Crystal & Symmetry & System & Theory & Remark & Result \\
\hline
Ir(MeCp) adsorbed on Ir(111) precovered with 3.7 N per nm² & - & supercell area of 1.61 nm² & rev-vdW-DF2 & - & q$_{Bader}$(ads) 0.67 e; change in work function due to adsorption -1.23 eV; highest harmonic wavenumber of the adsorbate 3154 cm⁻¹ \\
alpha-alumina & R$\bar{3}$c & defect pair of Hf replacing Al and Mg replacing Al, charge-state-specific ground-state geometry & DFT (r2SCAN) & not checked against measurements & relaxation volume of the defect with charge 0 14.0 Å3; dE_f/dε for biaxial strain in the (001) plane, tension positive, q = 0 -373 meV/%; strain derivative of the defect formation energy for uniaxial stress along [100] (tensile strain positive), charge state 0, minimum over defect orientations -140 meV/%; strain derivative of the defect formation energy for uniaxial stress along [100] (tensile strain positive), charge state 0, maximum over defect orientations -124 meV/% \\
bilayer of GaSe-type GaInS2 (S-Ga-In-S from the bottom) on SnS2 in AbC AccA stacking & - & registry given bottom first, anions in caps, strained to a shared lattice constant a & rev-vdW-DF2 with spin-orbit coupling & not checked against measurements & E$_{VBM}$ − E$_{vac}$ (top-side vacuum, k at 0.28 of Γ→K) -6.675 eV; fraction of the VBM state localized on layer 1 from the bottom 11 %; fraction of the VBM state localized on layer 2 from the bottom 89 %; CBM energy at the M point referenced to the top-surface vacuum level -5.770 eV; fraction of the CBM state localized on layer 1 from the bottom 96 %; fraction of the CBM state localized on layer 2 from the bottom 4 % \\
4H-silicon carbide & - & defect pair of Mg replacing Si and O replacing C, 4H polytype, charge +1, spin 1/2, on the hexagonal site of C and the quasi-cubic site of Si, about C1 symmetry, nucleus: Si with 4 C at 1.85 to 1.89 Å, 1.85 Å from the atom with the most spin, the higher in isotropic coupling's size of 2 such & DD-PBE0 on HSE06 geometries & - & Voronoi spin population of the atom 0.005 electrons \\
fluorine-on-oxygen substitutional defect in amorphous indium-gallium-zinc oxide (In:Ga:Zn molar ratio of 2:1:3) & - & mean of the values at the individual sites & DFT (r2SCAN) & a learned potential made the glass; not checked against measurements; a lower hop is often missed; one hop doesn't show how mobile it is & smallest single-hop migration energy barrier for F at charge +1 1.72 eV \\
fluorinated m-HfO$_{2}$($\bar{1}$11) at a coverage of 18.3 F atoms nm⁻² & - & Ti atom (bonded to 4 Cl, and to 2 F of the surface) of intact adsorbed TiCl4, 0.76 nm⁻² coverage & HSE06 ΔSCF on r2SCAN+rVV10 geometries & its lab check passed, but had no case like this; the surface is metastable, as it has a lower form; partly dissociated, with a bond stretched by over 18%; its calibration, in a metal, may not carry over; a bond of the surface opens; less sure for a transition metal in a compound & binding energy E$_{b}$ of the titanium 2p3/2 level with respect to the vacuum level of the surface without adsorbates (calibrated to one measured line) 464.90 eV \\
α-cristobalite SiO2(101) with 4.9 single silanols per nm² & - & band of the C-C stretch of CH2 bonded to two C (mixed with the bend of CH bonded to two C and Ru; one mode per cell) at the reacting site after the step Ru(chd)(CO)3 → Ru(chd)(CO)2* + CO (chd = 1,3-cyclohexadiene), 1.6 nm² cell & rev-vdW-DF2 & such values missed their lab check in r2SCAN+rVV10; the product may have lower forms & harmonic frequency 834 cm⁻¹ \\
Rh_Ta in the outermost atomic layer of Ta(110) & - & - & RPBE on rescaled rev-vdW-DF2 geometries & the same calculation in rev-vdW-DF2 missed its lab check on pure metals & energy to replace one tantalum atom with rhodium using the elemental solids as reservoirs -1.45 eV; ΔE$_{seg}$ (this site minus the equivalent site at 4.6 Å depth) -0.13 eV \\
bare β-Si3N4(0001) & - & reaction SiH2(NEt2)2 → SiH2(NEt2)* + NEt2* (dissociative adsorption), 1.50 nm² cell & HSE06-D3(BJ)//r2SCAN+rVV10 & not checked against measurements; other bonds change too & E(product) − E(separated reactants) -6.03 eV \\
(0001) LaF$_{3}$ surface & - & ligand transfer F* + HI → I* + HF, which hands I to a top La atom (originally bonded to 9 F), 1.33 nm² supercell & RPBE//r2SCAN+rVV10 & r2SCAN+rVV10 missed its lab check on barriers; a higher saddle may lie on the way; a lower path may exist; other bonds change too; the saddle may be that of another motion & activation barrier relative to the adsorbed state 0.10 eV; ΔE$_{TS}$ (relative to the separated reactants) 0.30 eV; activation energy of the reverse reaction, measured from the adsorbed products 0.32 eV \\
reaction Ti(CH3)2Cp2* → Ti(CH3)Cp2* + CH3* on Si-terminated C54-TiSi2(111) precovered with 5.5 I per nm² & - & supercell area of 1.82 nm² & harmonic transition-state theory on r2SCAN+rVV10//rev-vdW-DF2 & the same calculation in rev-vdW-DF2 missed its lab check on clean surfaces' barriers; any barrier to entering the layer is left out; no saddle, and the path may rise further; may be too fast, as any rise to the separated fragments isn't counted & log10(reaction probability per collision from the gas) at 300 °C, site blocking by the layer ignored -1.1 \\
O at the Σ11 STGB (boundary plane (113), tilt axis [1$\bar{1}$0]) in fcc Al & - & at interstitial sites, 1.08 atoms nm⁻² of solute & PBEsol + Landauer transport & the same calculation in r2SCAN missed its lab check on pure metals' clean boundaries; may not be converged & change in specific resistance relative to the clean grain boundary 0.043 fΩ m²; specific resistance 0.333 fΩ m²; electron reflection coefficient R (mean) 33.5 %; Landauer conductance per unit area 1.007 ×10¹⁵ S/m² \\
dissociation of adsorbed CH$_{3}$NC(CH$_{3}$)N into adsorbed CH$_{3}$CNCH$_{3}$ and N on Ni/Si-terminated NiSi(010) (b < a < c setting) & - & - & optB88-vdW//rev-vdW-DF2 & not checked against measurements & ΔE$_{r}$ (each adsorbed species calculated separately) -0.48 eV \\
reaction Ni(acac)2(g) + 23 O3(g) → Ni(s) + 10 CO2(g) + 23 O2(g) + 7 H2O(g) & - & acac: acetylacetonate & ωB97M-V with measured sublimation enthalpies & this method missed its lab check & ΔH(298 K) of reaction -93.15 eV \\
hydroxylated m-ZrO$_{2}$($\bar{1}$11) slab with 4.5 bridge-bonded OH per nm² of surface & - & O atom (bonded to C, and to Zr of the surface) of intact adsorbed CoCp(CO)2, 0.75 nm⁻² coverage & HSE06 ΔSCF on r2SCAN+rVV10 geometries & not checked against measurements; less sure, as electrons probably drifted into a level that the hole pulls down & core-level O 1s binding-energy shift (relative to O bonded to C in gaseous CoCp(CO)2) -0.39 eV \\
monoclinic BiSbTe$_{3}$ & P2/m & Ni interstitial, ordered alloy & DD-RSH-CAM & this charge state isn't settled & shortest Ni–Te bond length, q = +2 2.83 angstrom \\
orthorhombic phosphorus (P) & Cmce & black phosphorus structure, a < c < b, uniaxial tension along [010], other stresses relaxed & r2SCAN+rVV10 & on a k-mesh that may miss the band edges & computed bandgap under a tensile strain of 0% 0.01 eV; computed bandgap under a tensile strain of 1% 0.00 eV; computed bandgap under a tensile strain of 2.5% 0.03 eV; computed bandgap under a tensile strain of 5% 0.09 eV \\
single oxygen vacancy near the interface between (100)-oriented orthorhombic HfO$_{2}$ and the amorphous SiO$_{2}$ beneath it & - & 4.5 Å into the orthorhombic HfO2 from interface 1, at a site bonded to 3 Hf, Fermi level at the VBM of orthorhombic HfO2, against O2 molecules & hybrid DFT (HSE06) & one site in one model; a nearby site is lower; a lower state of another sort isn't counted; not checked against measurements & E$_{form}$(q = +2) -1.57 eV \\
pristine (0001) surface of hexagonal La$_{2}$O$_{3}$ & - & ordered monolayer of C6H6O (R-OH → RO* + H*, R = phenyl, H* on a surface anion), grafting density 4.99 molecules/nm², 2 per simulation cell & rev-vdW-DF2 & this kind of calculation missed its lab check; such changes were mostly too negative; includes a rearrangement of the surface & ΔΦ (vacuum level shift, no band bending) -0.29 eV \\
amorphous In-Ga-O with In:Ga = 1:2 & - & O atom (bonded to 3 Ga; 3.30 Å from the defect) at interstitial H (charge -1; as H on metal; nearest metals Ga at 1.5 Å, Ga at 2.8 Å, Ga at 3.0 Å, Ga at 3.3 Å and In at 3.4 Å) & DFT (r2SCAN) & not checked against measurements; a learned potential made the glass; usually not the lowest form at this charge; without the cell's charged background, about 0.2 eV higher per unit of positive charge; with the core hole its sign may differ & initial-state O 1s binding energy relative to the average for oxygen in the defect-free film 0.21 eV; ΔE$_{B}$(O 1s, initial state) with respect to the same site in the defect-free cell 0.02 eV \\
the reactant complex of the gas-phase oxygen transfer Rh(MeCp) + N2O → RhO(MeCp) + N2 & - & triplet & ωB97M-V//ωB97X-D3(BJ) & not checked against measurements & H(298 K) − ΣH(free reactants, 298 K) -60.7 kJ/mol \\
Al diffusion along the coincidence interface of Mo(110) with Ta-terminated WC-type TaN(0001) & - & matched at 15:14 surface cells, rotated by 0.4°, TaN strained by 1.4% and -0.7% & RPBE & the same calculation in r2SCAN missed its lab check; an idealized interface & E$_{seg}$ relative to the most stable bulk Mo site (negative = bound) -0.15 eV \\
O vacancy in the vicinity of the a-SiO$_{2}$/a-La$_{2}$O$_{3}$ interface & - & a-SiO$_{2}$ side, 3.3 Å from interface 1, site with 2 Si nearest neighbors, Fermi level at the valence band maximum of a-La$_{2}$O$_{3}$, O$_{2}$ molecule reference & HISS & one site in one model; not converged with the cell's size; not checked against measurements & E$_{form}$(q = -2) 15.25 eV \\
amorphous oxide with a metal composition of In:Ga:Zn = 2:1:2 & - & O atom (neighbours Ga at 1.87 Å (which has 4 O), In at 2.08 Å (5 O), In at 2.19 Å (6 O); 3.76 Å from the defect) at an O vacancy (charge 0; the missing O was bonded to 2 In, 1 Ga and 1 Zn; nearest metals Zn at 1.5 Å, Ga at 1.6 Å, In at 2.7 Å, In at 2.7 Å and Zn at 3.2 Å) & DFT (r2SCAN) & not checked against measurements; a learned potential made the glass; with the core hole its sign may differ & initial-state O 1s binding energy relative to the average for oxygen in the defect-free film 0.07 eV; ΔE$_{B}$(O 1s, initial state) with respect to the same site in the defect-free cell -0.41 eV \\
adsorbate-free (100) surface of Si$_{0.5}$Ge$_{0.5}$ with p(2×2)-ordered tilted dimers & - & C atom (bonded to 3 H and C; one of 2 alike) of intact adsorbed Ru(EtCp)2, 0.82 nm⁻² coverage & PBEsol ΔSCF on r2SCAN+rVV10 geometries & its lab check passed, but had no case like this; one random arrangement of the alloy; partly dissociated, with a bond stretched by over 18% & binding energy E$_{b}$ of the carbon 1s level with respect to the vacuum level of the surface without adsorbates (calibrated to one measured line) 289.87 eV \\
formation of Ta(CH$_{3}$OH)(CH$_{3}$O)$_{3}$(NH)* from Ta(CH$_{3}$O)$_{4}$(NH$_{2}$)* on the N-terminated (10$\bar{1}$1) facet of ε-phase TaN & - & - & harmonic transition-state theory on RPBE//rev-vdW-DF2 & a bond is so stretched that an adsorbate may be little more than its pieces & 200 °C forward rate constant, log10(k/s⁻¹) 3.6; 300 °C forward rate constant, log10(k/s⁻¹) 5.1; 400 °C forward rate constant, log10(k/s⁻¹) 6.2 \\
Ti3SiC2 & P63/mmc & interstitial O, most stable site, O takes a site of C and pushes that atom out, O next to 6 Ti, host C displaced off the lattice sites & DFT (r2SCAN) & - & smallest ħω of the three localized O modes in a rigid host lattice 50 meV; O LVM energy (middle of 3 modes, fixed host) 54 meV; highest vibrational mode energy ħω of O (host atoms fixed) 55 meV \\
3C-gallium phosphide & - & defect pair of O replacing P and a Ga vacancy defect, charge -2, atom: P with 3 Ga at 2.31 to 2.32 Å, 2.1 Å from the defect & r2SCAN ΔSCF & such values missed their lab check, which had only other elements; one k-point can split like atoms by about 0.3 eV & P 2p binding energy shift with respect to the pristine bulk -1.42 eV; initial-state term of ΔE$_{B}$(P 2p) (defective minus perfect crystal) -1.42 eV; screening contribution to the P 2p binding-energy shift with respect to the pristine crystal 0.00 eV \\
amorphous Ga-Zn-O with Ga:Zn = 1:1 & - & O atom (bonded to 3 Ga; 3.76 Å from the defect) at an O vacancy holding one H (charge +1; as H on metal; the missing O was bonded to 1 Ga and 2 Zn; nearest metals Zn at 2.0 Å, Ga at 2.1 Å, Zn at 2.3 Å, Ga at 2.9 Å and Ga at 3.2 Å) & DFT (r2SCAN) & not checked against measurements; a learned potential made the glass; without the cell's charged background, about 0.2 eV higher per unit of positive charge; with the core hole its sign may differ & initial-state O 1s binding energy relative to the average for oxygen in the defect-free film -0.26 eV; ΔE$_{B}$(O 1s, initial state) with respect to the same site in the defect-free cell -0.04 eV \\
Hf$_{0.5}$Zr$_{0.5}$O$_{2}$, tetragonal, S.G. P42/nmc, cation sites 6.25% Zn and 6.25% W & - & zero pressure, one Hf$_{14}$Zr$_{14}$Zn$_{2}$W$_{2}$O$_{64}$ SQS & hybrid DFT (HSE06) & not checked against measurements; the tetragonal cell is distorted, and is tetragonal only on average & shortest cell edge in the pseudocubic setting 5.069 angstrom; intermediate edge length of the pseudocubic cell 5.086 angstrom; length of the longest pseudocubic cell edge 5.271 angstrom \\
tausonite (strontium titanate) & - & Er replacing Ti & hybrid DFT (HSE06) & - & shortest Er–O bond length, q = +1 2.13 angstrom; Er displacement from the ideal lattice site, charge state +1 0.12 angstrom; shortest Er–O bond length, q = -1 2.14 angstrom; Er displacement from the ideal lattice site, charge state -1 0.00 angstrom \\
Ba-substituted polar orthorhombic Hf$_{0.75}$Zr$_{0.25}$O$_{2}$ with Ba on 6.25% of cation sites and 3.12% of the O sites vacant to compensate it & - & cell relaxed to zero stress, single Hf$_{23}$Zr$_{7}$Ba$_{2}$O$_{62}$ SQS, all units switched together through Pbcm, oxygen penetrating the cation planes & DFT (LDA) & not checked against measurements & activation barrier for ferroelectric switching 129.3 meV per formula unit; energy difference between the reversed and initial states at fixed dopant positions -3.3 meV per formula unit; spontaneous polarisation along c, taken as half the switched charge 60.4 μC cm⁻² \\